At the r2SCAN meta-GGA level, a sheet of VSnS4 (-2% biaxial strain in its plane) shows a magnetic moment of 0.16 μB per atom.

According to CHGNet 0.3.0 (machine-learned potential), Al2GaP3 in Cm (+1.5% [001] uniaxial strain) has a ΔE vs. the undeformed cell of 0.736 meV/atom and a uniaxial stress (+ tensile, − compressive) of 0.737 GPa.

According to r2SCAN+rVV10, ordered W0.5Mo0.5S2 in C2/m has a direction-averaged hole mass mh (harmonic mean) of 0.653 m_e.

According to DFT (PBE), NbO4Ti in P-4m2 (at 8 gigapascals) has a magnetic moment of 0.16 μB per atom.

At the DFT (PBE) level, CoGeNiSi in P21 (+1.2% [100] uniaxial strain) shows a D(E) averaged from about 0.2 eV below to about 0.2 eV above EF of 0.477 states/eV per atom, a ΔE vs. the undeformed cell of 0.839 meV/atom and a uniaxial stress (+ tensile, − compressive) of 1.867 GPa.

According to DFT (PBEsol), CoFeSi2 in P21 has a largest on-site spin moment of 0.667 μ_B.

At the SCAN level, IrMn in P4/mmm (+1.2% (001) biaxial strain) shows a magnetic moment of 0.00 μB per atom.

According to DFT (PBE), AuCu3Sn4 in P2/m has an E_form of -0.06 eV atom⁻¹.